Calculated properties

Q: What does r2SCAN meta-GGA give for Cd5HgS3Se3 in Cm?
A: The calculated energy gap is 0.9 eV.

Task: estimate the TM result for HfSn2S2Te3Se in P1.
Answer: calculated energy gap 0.0 eV

Task: estimate the r2SCAN meta-GGA result for the (001) surface of TiPd4Ni3Ge4 in P-42m (19.2 Å film).
Answer: calculated energy gap 0.0 eV

Task: estimate the HSE03 result for the (1 1 0) face of Zr-Nb-Mo compound ZrNb2Mo in P4/mmm (6.8 Å thick).
Answer: calculated energy gap 0.0 eV

Task: estimate the HSE06 hybrid DFT result for the (1 1 1) face of calcium rhodium boride (Ca2Rh6B) in Fm-3m (14.0 Å thick).
Answer: calculated energy gap 0.0 eV

Task: estimate the HISS result for the Sr-Ni-In compound SrNi2In2 in C2/m.
Answer: calculated energy gap 0.0 eV

Task: estimate the r2SCAN meta-GGA result for ordered GeSe0.25Te0.75 in P2/c.
Answer: calculated energy gap 0.4 eV

Q: What does HSE06 hybrid DFT give for the (10-10) face of titanium copper germanide (Ti3Cu4Ge2) in P-62m (21.2 Å thick)?
A: The calculated energy gap is 0.0 eV.